Computed values

With DFT (PBE), we obtain for zirconium iron silicide (ZrFe6Si6) (Cmmm, orthorhombic) (ε_[1-100] = +2.25%, uniaxial) (remark: doubtful) a longest Fe bond length in the first coordination shell of 2.594 Å and a mean transverse normal strain of -0.535 %.

Calculations on FeSb2S4 (Pnma, orthorhombic) with DFT (PBEsol) (remark: doubtful) yield a longest Fe bond length in the first coordination shell of 2.325 Å.

With DFT (PBEsol), we obtain for copper iron vanadium oxide (CuFeV2O7) (C2, monoclinic) (biaxially strained by +1.6% in the (010) plane) a longest Fe bond length in the first coordination shell of 2.054 Å and an out-of-plane strain ε_⊥ for the (010) orientation of -2.004 %.

With DFT (PBE), we obtain for the Fe-Pt-Ni compound Fe4PtNi3 (C2/m, monoclinic) (biaxially strained by +1.5% in the (001) plane) a longest Fe bond length in the first coordination shell of 2.641 Å and an out-of-plane strain ε_⊥ for the (001) orientation of -1.606 %.

With DFT (PBE), we obtain for MnP-type FeAs (biaxially strained by -1.2% in the (010) plane) a longest Fe bond length in the first coordination shell of 2.472 Å and an out-of-plane strain ε_⊥ for the (010) orientation of 1.158 %.

With DFT (PBE), we obtain for the Fe-Co-Ni compound FeCo2Ni (Cmmm, orthorhombic) (biaxially strained by -0.5% in the (001) plane) a longest Fe bond length in the first coordination shell of 2.501 Å and an out-of-plane strain ε_⊥ for the (001) orientation of 0.414 %.

Calculations on iron cobalt arsenide (FeCoAs2) (Pmn21, orthorhombic) (biaxially strained by -2.4% in the (001) plane) with DFT (PBEsol) yield a longest Fe bond length in the first coordination shell of 2.919 Å and an out-of-plane strain ε_⊥ for the (001) orientation of 2.311 %.

Calculations on the Mn-Fe-Co compound MnFe2Co (P2/m, monoclinic) (biaxially strained by +2% in the (001) plane) with DFT (PBE) yield a longest Fe bond length in the first coordination shell of 2.509 Å and an out-of-plane strain ε_⊥ for the (001) orientation of -1.490 %.